Simulation summary

| compound | system | theory | length of the Co–N bond that is cleaved in the reaction [angstrom] | Mayer bond order for the cobalt–nitrogen bond that undergoes cleavage in the reaction | length of the Al–H bond that is cleaved in the reaction [angstrom] | Mayer bond order for the aluminum–hydrogen bond that undergoes cleavage in the reaction | r(Co–H) for the bond made in the reaction [angstrom] | Mayer bond order for the cobalt–hydrogen bond established in the course of the reaction |
|---|---|---|---|---|---|---|---|---|
| an intermediate of the gas-phase ligand exchange Co(Me-amd)2 + AlH3 → CoH(Me-amd) + AlH2(Me-amd) | quartet, with both the old and the new bonds; Me-amd: N,N'-dimethylacetamidinate | ωB97X-D3(BJ) | 2.03 | 0.53 | 1.67 | 0.67 | 1.85 | 0.30 |